[DFT (r2SCAN)] amorphous InGaZnO4 with a low mass density of 5.53 g cm⁻³, Zn atom (bonded to 4 O; 3.87 Å from the defect) at an O vacancy holding two H (charge +2; as one H on metal and a hydroxyl; the missing O was bonded to 4 In; nearest metals In at 2.3 Å, In at 2.3 Å, In at 2.3 Å, In at 2.6 Å and Ga at 3.6 Å) (remark: such values missed their lab check; a learned potential made the glass): C_Q(⁶⁷Zn) = -21.9 MHz, ηQ = 0.61
[LAK on r²SCAN geometries] amorphous In-Ga-Zn-O (In:Ga:Zn = 4:2:3), Zn atom (bonded to 4 O at 1.91 to 2.10 Å), pristine structure from quench run 3 (remark: such values missed their lab check; a learned potential made the glass): C_Q(⁶⁷Zn) = -25.3 MHz